Relaxed structures from a DFT study of Ni on Ga's site at the P core of the 90° Shockley partial in GaP (F-43m)

They can include metastable forms and reference structures, such as a clean host or a free molecule. Learned potentials proposed many of the starting structures, and made any amorphous part.

The defect in the dipole's cell (Ga287NiP288, charge -1), relaxed in r2SCAN:
576
Lattice="18.8726 -18.9398 0.0166 21.1277 18.9398 -0.0294 0 0 15.4207" pbc="T T T"
Ga 21.846 -15.38 0.012
P 15.077 -13.007 0.01
P 21.75 -13.017 0.008
Ga 17.308 -12.219 0.011
P 10.561 -9.861 0.021
P 17.278 -9.853 0.008
Ga 19.509 -9.069 0.007
P 19.545 -6.705 0.007
P 26.154 -6.724 0.001
Ga 28.371 -5.966 0.018
Ga 8.264 -5.878 0.016
Ga 15.101 -5.897 0.001
Ga 21.774 -5.915 0.004
P 21.897 -3.551 0.001
P 28.417 -3.608 0.016
P 34.804 -3.621 0
P 8.173 -3.517 0.013
Ga 3.649 -2.757 0.013
Ga 17.499 -2.752 0.001
Ga 24.128 -2.757 -0.002
P 17.841 -0.402 0.001
Ga 1.042 0.397 0.016
Ga 7.59 0.39 0.049
P 27.162 2.687 -0.011
P 34.085 2.736 0.005
P 20.348 2.761 -0.002
P 13.819 2.889 -0.007
Ga 16.01 3.613 0.001
Ga 22.594 3.555 0
Ga 36.306 3.568 -0.016
P 22.693 5.918 0
P 16.076 5.957 0.007
Ga 18.282 6.726 0
Ga 24.938 6.69 0.009
Ga 31.682 6.681 0.007
P 11.667 9.053 -0.009
P 18.294 9.08 0.004
P 24.961 9.061 0
Ga 13.871 9.829 0.028
Ga 20.505 9.869 -0.005
Ga 27.198 9.854 0.012
P 20.459 12.23 -0.009
P 27.165 12.227 -0.006
Ga 16.031 12.968 -0.002
Ga 22.675 13.018 -0.012
P 22.559 15.38 -0.022
Ga 18.101 16.159 -0.018
P 3.291 -0.402 0.068
P 29.457 5.81 0.051
P 13.837 12.178 0.072
Ga 30.601 -2.797 0.227
Ga 13.393 0.589 0.233
Ga 29.494 3.385 0.152
P 31.071 -0.45 0.747
Ga 11.167 0.584 1.293
P 33.2 -0.537 1.637
P 11.772 -3.426 1.788
P 10.558 2.831 1.825
P 16.323 -16.165 1.933
Ga 18.54 -15.371 1.939
P 18.429 -13.012 1.936
P 25.043 -12.983 1.914
Ga 13.918 -12.249 1.94
Ga 20.647 -12.227 1.934
P 13.914 -9.861 1.934
P 20.612 -9.867 1.932
P 27.219 -9.86 1.916
Ga 16.157 -9.065 1.938
Ga 22.826 -9.075 1.932
Ga 29.438 -9.133 1.93
P 29.423 -6.8 1.938
P 16.197 -6.692 1.941
P 22.852 -6.72 1.93
P 9.45 -6.632 1.938
Ga 18.444 -5.911 1.936
Ga 25.068 -5.949 1.928
Ga 11.71 -5.813 1.874
P 25.148 -3.597 1.923
P 4.82 -3.533 1.948
P 18.573 -3.546 1.94
Ga 33.687 -2.856 1.918
Ga 27.351 -2.835 1.941
Ga 14.125 -2.694 1.904
Ga 20.822 -2.748 1.927
P 27.885 -0.551 1.905
P 21.154 -0.395 1.908
Ga 23.425 0.396 1.86
Ga 37.736 0.414 1.894
P 4.073 2.762 1.921
P 17.049 2.764 1.928
P 23.718 2.75 1.912
Ga 32.823 3.435 1.937
Ga 26.014 3.493 1.923
Ga 6.243 3.609 1.89
Ga 19.266 3.558 1.928
Ga 12.721 3.672 1.899
P 32.808 5.843 1.92
P 19.365 5.92 1.927
P 26.071 5.876 1.926
P 12.767 6 1.925
Ga 8.37 6.741 1.874
Ga 14.98 6.727 1.934
Ga 21.588 6.713 1.927
P 28.342 9.05 1.937
P 14.98 9.071 1.95
P 21.615 9.079 1.925
Ga 17.183 9.856 1.931
Ga 23.844 9.867 1.925
P 17.138 12.21 1.93
P 23.809 12.235 1.918
Ga 19.337 13.008 1.919
Ga 26.04 13.04 1.923
P 19.219 15.367 1.906
Ga 21.414 16.17 1.903
P 21.092 18.531 1.905
Ga 9.442 -9.031 1.952
Ga 31.605 -6.008 2.032
Ga 7.054 -2.685 1.979
P 14.642 -0.379 1.978
Ga 4.443 0.405 1.979
Ga 16.841 0.4 1.953
Ga 28.332 6.65 1.965
P 6.731 -0.33 2.099
P 30.608 2.452 2.086
P 31.534 -3.665 2.161
Ni 29.879 0.315 2.376
P 11.32 -0.348 3.522
Ga 26.667 0.332 3.722
Ga 34.261 0.397 3.703
Ga 26.119 -9.109 3.849
P 12.813 -6.631 3.834
Ga 24.118 -2.769 3.846
Ga 10.756 -2.641 3.768
P 24.423 -0.419 3.808
P 36.571 -0.405 3.759
Ga 1.062 0.402 3.84
P 34.062 2.749 3.837
P 13.749 2.768 3.814
P 7.285 2.887 3.838
Ga 15.957 3.55 3.85
Ga 22.607 3.551 3.841
Ga 36.301 3.553 3.828
Ga 9.482 3.657 3.769
P 22.705 5.92 3.847
P 9.47 5.996 3.795
Ga 11.674 6.748 3.85
Ga 24.951 6.7 3.846
Ga 31.68 6.669 3.849
P 24.982 9.08 3.847
P 20.451 12.218 3.845
P 27.22 12.283 3.845
Ga 22.666 13.009 3.842
P 22.544 15.369 3.832
Ga 18.098 16.181 3.819
P 19.65 -16.175 3.864
Ga 21.856 -15.379 3.868
P 15.073 -13.021 3.863
P 21.748 -13.022 3.862
Ga 17.305 -12.228 3.862
Ga 23.952 -12.23 3.856
P 10.561 -9.87 3.872
P 17.28 -9.862 3.861
P 23.911 -9.877 3.857
Ga 19.509 -9.076 3.859
Ga 12.793 -9.025 3.853
P 26.12 -6.77 3.857
P 19.547 -6.713 3.858
Ga 28.34 -6.072 3.868
Ga 15.081 -5.87 3.866
Ga 21.772 -5.918 3.856
Ga 8.336 -5.773 3.872
P 28.328 -3.757 3.856
P 21.891 -3.558 3.853
P 34.805 -3.589 3.853
P 15.18 -3.5 3.874
P 8.356 -3.359 3.874
Ga 3.627 -2.767 3.864
Ga 17.473 -2.735 3.865
P 3.292 -0.407 3.862
P 17.835 -0.388 3.914
Ga 13.532 0.389 3.887
Ga 20.094 0.403 3.865
P 27.114 2.676 3.865
P 20.36 2.761 3.851
Ga 29.467 3.368 3.941
P 29.449 5.802 3.898
P 16.048 5.912 3.859
Ga 18.26 6.699 3.853
P 11.664 9.084 3.856
P 18.283 9.059 3.854
Ga 13.878 9.828 3.881
Ga 20.495 9.856 3.851
Ga 27.224 9.89 3.855
P 13.85 12.168 3.915
Ga 16.03 12.99 3.855
Ga 30.407 -2.794 4.077
Ga 7.727 0.579 4.099
P 29.814 -0.47 4.542
Ga 9.948 0.576 5.163
P 27.798 -0.613 5.547
P 33.396 -0.452 5.687
Ga 37.713 0.402 5.697
P 10.526 2.823 5.68
Ga 12.728 3.578 5.749
Ga 8.375 6.733 5.739
P 21.106 18.54 5.732
P 16.305 -16.174 5.786
Ga 18.529 -15.381 5.792
P 18.422 -13.019 5.792
P 25.042 -12.983 5.796
Ga 13.948 -12.212 5.789
Ga 20.642 -12.233 5.791
P 20.607 -9.871 5.789
P 27.222 -9.862 5.777
P 13.928 -9.838 5.778
Ga 16.169 -9.058 5.786
Ga 22.821 -9.079 5.782
Ga 29.436 -9.115 5.803
Ga 9.441 -9.034 5.797
P 29.427 -6.78 5.813
P 16.208 -6.692 5.781
P 22.844 -6.725 5.785
P 9.449 -6.637 5.797
Ga 25.06 -5.962 5.784
Ga 18.452 -5.911 5.785
Ga 11.706 -5.816 5.78
P 4.797 -3.559 5.784
P 18.582 -3.551 5.781
P 25.13 -3.613 5.784
P 11.759 -3.425 5.779
Ga 27.34 -2.912 5.768
Ga 20.829 -2.752 5.78
Ga 33.71 -2.811 5.78
Ga 7.016 -2.7 5.783
Ga 14.083 -2.674 5.823
P 21.17 -0.401 5.783
Ga 4.288 0.395 5.82
Ga 16.689 0.407 5.834
Ga 23.409 0.407 5.754
P 4.067 2.765 5.783
P 17.03 2.762 5.783
P 23.701 2.761 5.774
Ga 19.26 3.547 5.775
Ga 25.977 3.527 5.757
Ga 32.923 3.541 5.8
Ga 6.247 3.609 5.787
P 12.755 5.934 5.763
P 19.362 5.914 5.78
P 26.058 5.899 5.779
P 32.847 5.912 5.779
Ga 14.963 6.705 5.787
Ga 21.587 6.703 5.774
Ga 28.317 6.667 5.797
P 14.974 9.056 5.803
P 21.612 9.069 5.776
P 28.337 9.061 5.785
Ga 17.181 9.842 5.779
Ga 23.841 9.855 5.774
P 17.141 12.196 5.771
P 23.801 12.221 5.768
Ga 19.336 13.012 5.769
Ga 26.029 13.021 5.766
P 19.216 15.375 5.75
Ga 21.415 16.176 5.756
Ga 31.618 -6.002 5.852
P 31.569 -3.654 5.917
P 6.478 -0.384 5.856
P 14.392 -0.322 5.943
P 30.7 2.7 5.931
Ga 31.229 0.384 6.201
P 9.794 -0.372 7.373
Ga 10.4 -2.666 7.617
P 24.545 -0.408 7.638
Ga 26.854 0.377 7.575
Ga 34.516 0.377 7.565
Ga 9.498 3.626 7.624
P 19.643 -16.177 7.721
Ga 21.848 -15.38 7.723
P 15.075 -13.01 7.721
P 21.751 -13.017 7.718
Ga 17.307 -12.22 7.722
Ga 23.947 -12.192 7.711
P 10.56 -9.857 7.73
P 17.278 -9.854 7.718
P 23.922 -9.842 7.712
Ga 19.509 -9.069 7.717
Ga 26.138 -9.073 7.703
Ga 12.802 -9.048 7.71
P 12.841 -6.669 7.688
P 19.545 -6.705 7.717
P 26.157 -6.72 7.713
Ga 28.373 -5.963 7.734
Ga 8.264 -5.878 7.725
Ga 15.101 -5.897 7.711
Ga 21.773 -5.914 7.714
P 28.434 -3.601 7.731
P 34.816 -3.637 7.692
P 8.172 -3.517 7.723
P 15.229 -3.536 7.707
P 21.896 -3.549 7.713
Ga 3.648 -2.759 7.723
Ga 17.499 -2.751 7.711
Ga 24.127 -2.754 7.704
P 17.843 -0.402 7.711
P 36.725 -0.417 7.658
Ga 1.043 0.396 7.724
Ga 20.078 0.405 7.693
P 27.121 2.726 7.679
P 34.083 2.72 7.713
P 7.337 2.774 7.694
P 20.348 2.761 7.706
P 13.82 2.889 7.703
Ga 16.011 3.614 7.711
Ga 22.594 3.556 7.7
Ga 36.306 3.566 7.698
P 22.693 5.918 7.707
P 29.437 5.861 7.741
P 9.466 5.967 7.66
P 16.076 5.959 7.716
Ga 11.676 6.713 7.689
Ga 18.283 6.727 7.708
Ga 24.937 6.692 7.708
Ga 31.681 6.687 7.707
P 11.669 9.051 7.7
P 18.294 9.082 7.71
P 24.961 9.062 7.707
Ga 13.871 9.83 7.73
Ga 20.506 9.868 7.704
Ga 27.198 9.853 7.713
P 20.458 12.23 7.698
P 27.165 12.226 7.701
Ga 16.038 12.956 7.699
Ga 22.675 13.017 7.697
P 22.557 15.378 7.686
Ga 18.109 16.155 7.685
P 3.291 -0.404 7.777
Ga 7.59 0.389 7.76
Ga 29.426 3.471 7.791
P 13.838 12.18 7.765
Ga 30.651 -2.881 7.927
Ga 13.395 0.589 7.943
P 31.253 -0.594 8.451
Ga 11.168 0.584 9.003
P 33.319 -0.593 9.352
P 11.773 -3.425 9.498
P 10.559 2.83 9.535
P 16.325 -16.168 9.644
Ga 18.542 -15.371 9.649
P 18.43 -13.012 9.646
P 25.043 -12.985 9.624
Ga 13.915 -12.251 9.65
Ga 20.648 -12.225 9.645
P 13.911 -9.863 9.644
P 20.614 -9.864 9.642
P 27.219 -9.863 9.626
Ga 16.155 -9.067 9.648
Ga 22.828 -9.07 9.642
Ga 29.439 -9.141 9.64
P 29.429 -6.808 9.647
P 22.856 -6.712 9.64
P 9.45 -6.629 9.649
Ga 18.443 -5.911 9.646
Ga 25.073 -5.938 9.638
Ga 11.71 -5.812 9.584
P 25.165 -3.577 9.633
Ga 33.741 -2.914 9.639
Ga 27.38 -2.823 9.649
Ga 14.126 -2.693 9.614
Ga 20.82 -2.747 9.637
P 27.701 -0.464 9.579
P 21.15 -0.394 9.621
Ga 23.415 0.403 9.572
Ga 37.744 0.411 9.602
P 4.073 2.761 9.632
P 17.052 2.766 9.638
P 23.709 2.757 9.624
Ga 32.838 3.434 9.64
Ga 25.992 3.516 9.631
Ga 6.244 3.607 9.6
Ga 19.269 3.558 9.639
Ga 12.722 3.672 9.609
P 32.796 5.84 9.629
P 19.367 5.921 9.638
P 26.063 5.892 9.636
P 12.768 5.999 9.635
Ga 8.37 6.738 9.584
Ga 14.98 6.728 9.643
Ga 21.591 6.712 9.638
P 21.615 9.077 9.635
P 28.338 9.065 9.647
Ga 17.185 9.852 9.641
Ga 23.845 9.864 9.636
P 17.139 12.205 9.638
P 23.809 12.233 9.629
Ga 19.338 13.005 9.628
Ga 26.04 13.036 9.634
P 19.221 15.364 9.614
Ga 21.416 16.167 9.613
P 21.097 18.529 9.615
Ga 9.442 -9.026 9.661
P 16.196 -6.693 9.651
Ga 31.623 -6.048 9.747
P 4.819 -3.535 9.658
P 18.571 -3.546 9.65
Ga 7.052 -2.687 9.69
P 14.646 -0.378 9.689
Ga 4.441 0.403 9.69
Ga 16.845 0.401 9.664
Ga 28.318 6.674 9.672
P 14.979 9.074 9.657
P 6.729 -0.331 9.81
P 30.493 2.654 9.773
P 31.579 -3.714 9.875
Ga 29.855 0.362 10.08
P 11.32 -0.348 11.232
Ga 34.29 0.388 11.425
P 12.814 -6.629 11.544
Ga 10.756 -2.641 11.479
P 24.4 -0.41 11.536
P 36.588 -0.411 11.471
Ga 26.611 0.378 11.467
P 34.054 2.74 11.545
P 13.75 2.768 11.525
P 7.285 2.885 11.548
Ga 36.299 3.553 11.534
Ga 9.483 3.655 11.479
P 9.47 5.994 11.505
P 22.542 15.368 11.544
Ga 18.111 16.173 11.536
P 19.65 -16.176 11.575
Ga 21.856 -15.38 11.578
P 15.071 -13.022 11.572
P 21.747 -13.023 11.572
Ga 17.304 -12.228 11.572
Ga 23.951 -12.231 11.566
P 10.561 -9.863 11.583
P 17.279 -9.863 11.571
P 23.909 -9.879 11.567
Ga 19.509 -9.075 11.569
Ga 26.117 -9.114 11.558
Ga 12.794 -9.023 11.564
P 26.115 -6.775 11.565
P 19.547 -6.712 11.568
Ga 28.335 -6.089 11.572
Ga 15.081 -5.869 11.577
Ga 21.772 -5.916 11.566
Ga 8.336 -5.773 11.583
P 28.327 -3.771 11.561
P 21.892 -3.555 11.562
P 34.826 -3.614 11.586
P 15.181 -3.499 11.585
P 8.355 -3.359 11.585
Ga 3.626 -2.769 11.575
Ga 24.118 -2.767 11.557
Ga 17.474 -2.735 11.576
P 3.29 -0.409 11.575
P 17.839 -0.387 11.627
Ga 1.059 0.4 11.554
Ga 13.533 0.389 11.597
Ga 20.099 0.404 11.584
P 27.087 2.709 11.585
P 20.362 2.762 11.565
Ga 15.958 3.551 11.56
Ga 22.61 3.551 11.562
P 16.048 5.914 11.569
P 22.706 5.919 11.563
P 29.432 5.859 11.626
Ga 11.675 6.745 11.56
Ga 18.261 6.699 11.565
Ga 24.952 6.699 11.569
Ga 31.683 6.678 11.566
P 11.666 9.079 11.567
P 18.282 9.059 11.566
P 24.982 9.078 11.563
Ga 13.881 9.816 11.598
Ga 20.495 9.856 11.563
Ga 27.223 9.889 11.574
P 13.858 12.154 11.641
P 20.45 12.218 11.557
P 27.22 12.282 11.559
Ga 16.039 12.97 11.574
Ga 22.665 13.008 11.554
Ga 29.412 3.471 11.693
Ga 30.442 -2.917 11.806
Ga 7.727 0.577 11.809
P 29.877 -0.613 12.339
Ga 9.948 0.575 12.874
P 27.815 -0.614 13.229
P 33.407 -0.456 13.396
Ga 37.705 0.401 13.421
P 10.525 2.822 13.391
Ga 8.375 6.731 13.448
P 21.1 18.54 13.449
P 16.303 -16.175 13.494
Ga 18.528 -15.382 13.5
P 18.421 -13.019 13.502
P 25.042 -12.984 13.506
Ga 13.949 -12.211 13.501
Ga 20.641 -12.233 13.501
P 20.606 -9.871 13.499
P 27.222 -9.864 13.486
P 13.928 -9.837 13.489
Ga 16.169 -9.057 13.497
Ga 22.82 -9.08 13.492
Ga 29.436 -9.118 13.512
Ga 9.441 -9.034 13.513
P 29.428 -6.783 13.519
P 16.208 -6.692 13.491
P 22.843 -6.724 13.495
P 9.449 -6.637 13.509
Ga 25.06 -5.963 13.494
Ga 18.452 -5.911 13.495
Ga 11.706 -5.817 13.491
P 4.797 -3.559 13.495
P 18.583 -3.55 13.491
P 25.128 -3.612 13.492
P 11.759 -3.425 13.489
Ga 27.339 -2.92 13.473
Ga 20.83 -2.751 13.493
Ga 33.712 -2.818 13.497
Ga 7.016 -2.7 13.493
Ga 14.083 -2.674 13.534
P 21.176 -0.401 13.505
Ga 4.288 0.395 13.531
Ga 16.688 0.408 13.545
Ga 23.419 0.407 13.5
P 4.067 2.764 13.494
P 17.03 2.763 13.494
P 23.705 2.76 13.5
Ga 19.26 3.548 13.488
Ga 25.984 3.52 13.513
Ga 32.925 3.545 13.512
Ga 6.247 3.608 13.497
Ga 12.728 3.577 13.459
P 12.755 5.934 13.474
P 19.361 5.914 13.492
P 26.061 5.894 13.506
P 32.847 5.914 13.491
Ga 14.964 6.702 13.5
Ga 21.587 6.704 13.489
Ga 28.317 6.667 13.55
P 14.975 9.052 13.521
P 21.612 9.069 13.489
P 28.337 9.061 13.511
Ga 17.181 9.839 13.496
Ga 23.841 9.854 13.489
P 17.142 12.194 13.497
P 23.801 12.221 13.48
Ga 19.337 13.011 13.484
Ga 26.029 13.021 13.48
P 19.218 15.375 13.472
Ga 21.416 16.176 13.471
Ga 31.624 -6.015 13.582
P 6.477 -0.385 13.567
P 30.695 2.711 13.618
P 31.578 -3.67 13.677
P 14.392 -0.322 13.653
Ga 31.269 0.418 13.925
P 9.794 -0.373 15.083
Ga 10.4 -2.666 15.327
Ga 34.482 0.388 15.298
Ga 9.498 3.627 15.335
P 19.641 -16.177 15.431
Ga 23.947 -12.193 15.421
P 23.921 -9.844 15.421
Ga 26.137 -9.075 15.412
Ga 12.802 -9.05 15.421
P 12.841 -6.671 15.399
P 15.229 -3.537 15.417
P 24.59 -0.42 15.366
P 36.699 -0.415 15.381
Ga 26.949 0.324 15.368
Ga 20.075 0.404 15.408
P 7.337 2.775 15.404
P 9.465 5.968 15.371
Ga 11.676 6.715 15.4
